DFT results

Crystal	Space group	System	Theory	Remark	Result
cubic Al3Sc	Pm-3m	Ir randomly substituted for Al, c = 12.0/100 per lattice site, or 16% relative to Al sites only, static ions, directional average	LDA + Kubo-Greenwood on PBEsol geometries	-	residual resistivity ρ0 129 μΩ-cm; ratio of residual resistivity ρ0 to defect content 11 μΩ cm per % of sites
cubic NiSi2	Fm-3m	F randomly substituted for Si, c = 5.8/100 per lattice site, or 9% relative to Si sites only, static ions, directional average	PBEsol + Kubo-Greenwood	many defects may have changed form on relaxing; not fully relaxed	residual resistivity ρ0 134 μΩ-cm; ratio of residual resistivity ρ0 to defect content 23 μΩ cm per % of sites
NiSi	Pnma	randomly placed Rh atoms on Ni sites, 3.1 per 100 lattice sites, or 6% of the Ni sites, atoms at rest, averaged over directions	r²SCAN + Kubo-Greenwood on PBEsol geometries	over 15% unsure, as the sampled cells differ; the extrapolation to zero broadening is over 20% unsure	residual resistivity ρ0 10.7 μΩ-cm; ratio of residual resistivity ρ0 to defect content 3.4 μΩ cm per % of sites
a-Ru50Zr50	-	melt-quenched, static structure	LDA + Kubo-Greenwood on PBEsol geometries	the same calculation in r2SCAN missed its lab check on glasses; a learned potential made the glass	residual resistivity ρ0 154 μΩ-cm
cubic NiAl	Pm-3m	Cu randomly substituted for Ni, c = 11.8/100 per lattice site, or 24% relative to Ni sites only, static ions, directional average	LDA + Kubo-Greenwood on PBEsol geometries	-	residual resistivity ρ0 6.1 μΩ-cm; ratio of residual resistivity ρ0 to defect content 0.52 μΩ cm per % of sites
a-Ni48Al12O40	-	melt-quenched, ferromagnetic initial moments, static lattice, two-current model	r²SCAN + Kubo-Greenwood on PBEsol geometries	the same calculation in PBEsol missed its lab check on glasses; the cells have too few levels near the Fermi level for a sure extrapolation; spin mixing could raise it; the true value may be far higher, owing to localization; functionals differ widely on it; its elements have begun to separate, so it may depend on the cell's size; this functional tends to overestimate metals' moments; a learned potential made the glass	residual resistivity ρ0 846 μΩ-cm
cubic Ir	Fm-3m	In randomly substituted for Ir, concentration of 2.9 per 100 host sites, no thermal vibrations, isotropic average	PBEsol + Kubo-Greenwood	-	residual resistivity ρ0 12.1 μΩ-cm; ratio of residual resistivity ρ0 to defect content 4.2 μΩ cm per % of sites
cubic CoAl	Pm-3m	randomly located aluminum vacancy defects (V_Al), defects on 2.8 out of 100 sites in the crystal or 6% of aluminum positions, ferromagnetic start, no atomic motion, orientational average, majority and minority spins conducting in parallel	LDA + Kubo-Greenwood on PBEsol geometries	the extrapolation to zero broadening is over 20% unsure; spin mixing could raise it	residual resistivity ρ0 28.5 μΩ-cm; ratio of residual resistivity ρ0 to defect content 10 μΩ cm per % of sites
a-Ti60Al15O25	-	melt-quenched, static structure	r²SCAN + Kubo-Greenwood on PBEsol geometries	this method missed its lab check on glasses; a learned potential made the glass	residual resistivity ρ0 240 μΩ-cm
amorphous Ru36Ta54C10	-	melt-quenched, atoms at rest	r²SCAN + Kubo-Greenwood on PBEsol geometries	this method missed its lab check on glasses; a learned potential made the glass	residual resistivity ρ0 157 μΩ-cm
a-Ti36W24N40	-	melt-quenched, static structure	r²SCAN + Kubo-Greenwood on PBEsol geometries	this method missed its lab check on glasses; its elements have begun to separate, so it may depend on the cell's size; a learned potential made the glass	residual resistivity ρ0 232 μΩ-cm
orthorhombic Co2Si	Pnma	randomly located silicon vacancy defects (V_Si), defects on 6.2 out of 100 sites in the crystal or 19% of silicon positions, ferromagnetic start, no atomic motion, orientational average, majority and minority spins conducting in parallel	LDA + Kubo-Greenwood on PBEsol geometries	may be somewhat high, as the method gives the perfect crystal a resistivity too; spin mixing could raise it; unreliable and perhaps mostly an artifact, as the method gives even the perfect crystal a sizable resistivity; the host has few or slow carriers, so it may be off severalfold; any ferromagnetism of this host is weak, and may not be real; not fully relaxed	residual resistivity ρ0 119 μΩ-cm; ratio of residual resistivity ρ0 to defect content 19 μΩ cm per % of sites
a-Mo36Si54O10	-	melt-quenched, static structure	r²SCAN + Kubo-Greenwood on PBEsol geometries	this method missed its lab check on glasses; the true value may be far higher, owing to localization; glasses richer in Si come out far too low; its elements have begun to separate, so it may depend on the cell's size; a learned potential made the glass	residual resistivity ρ0 344 μΩ-cm
a-Ti54Si36O10	-	melt-quenched, static structure	r²SCAN + Kubo-Greenwood on PBEsol geometries	this method missed its lab check on glasses; a learned potential made the glass	residual resistivity ρ0 214 μΩ-cm
a-Ta36Ti54N10	-	melt-quenched, static structure	r²SCAN + Kubo-Greenwood on PBEsol geometries	this method missed its lab check on glasses; a learned potential made the glass	residual resistivity ρ0 161 μΩ-cm
a-Co35Ta65	-	melt-quenched, ferromagnetic initial moments, static lattice, two-current model	r²SCAN + Kubo-Greenwood on PBEsol geometries	the same calculation in PBEsol missed its lab check on glasses; spin mixing could raise it; this functional tends to overestimate metals' moments; a learned potential made the glass	residual resistivity ρ0 149 μΩ-cm
cubic Mo3Al	Pm-3n	random distribution of interstitial oxygen, concentration of 3.1 per 100 host sites, no thermal vibrations, isotropic average	LDA + Kubo-Greenwood on PBEsol geometries	not checked against measurements	residual resistivity ρ0 68.8 μΩ-cm; ratio of residual resistivity ρ0 to defect content 22 μΩ cm per % of sites
Al	Fm-3m	randomly placed W atoms on Al sites, 2.9 per 100 lattice sites, atoms at rest, averaged over directions	LDA + Kubo-Greenwood on PBEsol geometries	-	residual resistivity ρ0 19.7 μΩ-cm; ratio of residual resistivity ρ0 to defect content 6.8 μΩ cm per % of sites
a-Ti48Si12N40	-	melt-quenched, static structure	r²SCAN + Kubo-Greenwood on PBEsol geometries	this method missed its lab check on glasses; quenched so fast that a real film may be bonded otherwise; a learned potential made the glass	residual resistivity ρ0 259 μΩ-cm
a-Ti60Al15N25	-	melt-quenched, static structure	r²SCAN + Kubo-Greenwood on PBEsol geometries	this method missed its lab check on glasses; a learned potential made the glass	residual resistivity ρ0 223 μΩ-cm
tetragonal Al3V	I4/mmm	site-exchange disorder, D0_22 structure, long-range order parameter S = 0.00 (S = 1 fully ordered, S = 0 random), ferromagnetic initial moments, static lattice, direction-averaged, two-current model	LDA + Kubo-Greenwood on PBEsol geometries	not checked against measurements; spin mixing could raise it; a cell changed shape, which a film might not allow	residual resistivity ρ0 136 μΩ-cm
amorphous Mo36Si24N40	-	melt-quenched, atoms at rest	r²SCAN + Kubo-Greenwood on PBEsol geometries	this method missed its lab check on glasses; the true value may be far higher, owing to localization; glasses richer in Si come out far too low; quenched so fast that a real film may be bonded otherwise; a learned potential made the glass	residual resistivity ρ0 410 μΩ-cm
orthorhombic TiSi2	Fddd	S randomly substituted for Si, c = 11.9/100 per lattice site, or 18% relative to Si sites only, static ions, directional average	PBEsol + Kubo-Greenwood	-	residual resistivity ρ0 90.8 μΩ-cm; ratio of residual resistivity ρ0 to defect content 7.6 μΩ cm per % of sites
cubic W	Im-3m	Ti randomly substituted for W, concentration of 12.0 per 100 host sites, no thermal vibrations, isotropic average	LDA + Kubo-Greenwood on PBEsol geometries	the extrapolation to zero broadening is over 20% unsure; spin-orbit coupling, which is left out, would probably raise it	residual resistivity ρ0 10.9 μΩ-cm; ratio of residual resistivity ρ0 to defect content 0.91 μΩ cm per % of sites
cubic Mo3Si	Pm-3n	random distribution of interstitial nitrogen, concentration of 6.2 per 100 host sites, no thermal vibrations, isotropic average	PBEsol + Kubo-Greenwood	not checked against measurements	residual resistivity ρ0 70.6 μΩ-cm; ratio of residual resistivity ρ0 to defect content 11 μΩ cm per % of sites
CuAl	C2/m	randomly placed F atoms on Cu sites, 6.0 per 100 lattice sites, or 12% of the Cu sites, atoms at rest, averaged over directions	LDA + Kubo-Greenwood on PBEsol geometries	many defects may have changed form on relaxing	residual resistivity ρ0 65.3 μΩ-cm; ratio of residual resistivity ρ0 to defect content 11 μΩ cm per % of sites
cubic Ta	Im-3m	Ti randomly substituted for Ta, concentration of 6.0 per 100 host sites, no thermal vibrations, isotropic average	PBEsol + Kubo-Greenwood	spin-orbit coupling, which is left out, would probably raise it	residual resistivity ρ0 3.9 μΩ-cm; ratio of residual resistivity ρ0 to defect content 0.65 μΩ cm per % of sites
cubic OsSi	Pm-3m	site-exchange disorder, Bragg–Williams S = 0.75 (1 perfect order, 0 complete disorder), ferromagnetic initial moments, no thermal vibrations, orientationally averaged, spin-up and spin-down channels conducting in parallel	PBEsol + Kubo-Greenwood	not checked against measurements; the true value may be far higher, owing to localization; run without spin, though such a defect may be magnetic; spin-orbit coupling, which is left out, would probably raise it; the lattice partly rebuilt itself on relaxing; relaxed without spin	residual resistivity ρ0 298 μΩ-cm
cubic RuAl	Pm-3m	Ru randomly substituted for Al, defects on 11.8 out of 100 sites in the crystal or 24% of aluminum positions, ferromagnetic start, no atomic motion, orientational average, majority and minority spins conducting in parallel	PBEsol + Kubo-Greenwood	spin mixing could raise it; some moments ended antiparallel, which may not be the lowest order	residual resistivity ρ0 133 μΩ-cm; ratio of residual resistivity ρ0 to defect content 11 μΩ cm per % of sites
a-Ti48Al12C40	-	melt-quenched, static structure	r²SCAN + Kubo-Greenwood on PBEsol geometries	this method missed its lab check on glasses; some light atoms bonded to each other; a learned potential made the glass	residual resistivity ρ0 237 μΩ-cm
amorphous Mo36Si24O40	-	melt-quenched, atoms at rest	r²SCAN + Kubo-Greenwood on PBEsol geometries	this method missed its lab check on glasses; the true value may be far higher, owing to localization; glasses richer in Si come out far too low; its elements have begun to separate, so it may depend on the cell's size; a learned potential made the glass	residual resistivity ρ0 578 μΩ-cm
amorphous Ti36Al24O40	-	melt-quenched, atoms at rest	r²SCAN + Kubo-Greenwood on PBEsol geometries	this method missed its lab check on glasses; the true value may be far higher, owing to localization; its elements have begun to separate, so it may depend on the cell's size; not fully relaxed; a learned potential made the glass	residual resistivity ρ0 417 μΩ-cm